Calculated properties

| Crystal | Space group | Case | Functional | Remark | Result |
|---|---|---|---|---|---|
| breithauptite (nickel antimonide) | - | Fuchs–Sondheimer p = 0, no grain-boundary scattering, averaged over orientations | RPBE + a Boltzmann size-effect model | not checked against measurements; its bulk resistivity comes from a calculation that missed its lab check | electrical resistivity at T = 295 K for a square cross-section interconnect line with 5 nm width 30.6 μΩ cm; electrical resistivity at T = 295 K for a square cross-section interconnect line with 10 nm width 20.6 μΩ cm; electrical resistivity at T = 295 K for a square cross-section interconnect line with 20 nm width 15.5 μΩ cm; electrical resistivity at T = 295 K for a square cross-section interconnect line with 50 nm width 12.6 μΩ cm |
| AuCu3-type ScGa₃ | - | (111) single crystal, transport along [101̄], fully diffuse surface scattering (p = 0) | r2SCAN + a Boltzmann size-effect model | not checked against measurements; its bulk resistivity comes from a calculation that missed its lab check | electrical resistivity at T = 295 K for a square cross-section interconnect line with 5 nm width 28.8 μΩ cm; electrical resistivity at T = 295 K for a square cross-section interconnect line with 10 nm width 20.8 μΩ cm; electrical resistivity at T = 295 K for a square cross-section interconnect line with 20 nm width 16.6 μΩ cm |
| rhodium monoboride | P6₃/mmc, no. 194 | (0001) single crystal, transport along [112̄0], fully diffuse surface scattering (p = 0) | r2SCAN + a Boltzmann size-effect model | not checked against measurements; its bulk resistivity comes from a calculation that missed its lab check | electrical resistivity at T = 295 K for a square cross-section interconnect line with 5 nm width 48.8 μΩ cm; electrical resistivity at T = 295 K for a square cross-section interconnect line with 10 nm width 29.3 μΩ cm; electrical resistivity at T = 295 K for a square cross-section interconnect line with 20 nm width 19.0 μΩ cm |
| Mo₂CoB₂ | Immm, no. 71 | (011) single crystal, in-plane transport perpendicular to [100], fully diffuse surface scattering (p = 0) | r2SCAN + a Boltzmann size-effect model | not checked against measurements; its bulk resistivity comes from a calculation that missed its lab check | electrical resistivity at T = 295 K for a square cross-section interconnect line with 5 nm width 48.0 μΩ cm; electrical resistivity at T = 295 K for a square cross-section interconnect line with 10 nm width 35.5 μΩ cm; electrical resistivity at T = 295 K for a square cross-section interconnect line with 20 nm width 29.3 μΩ cm |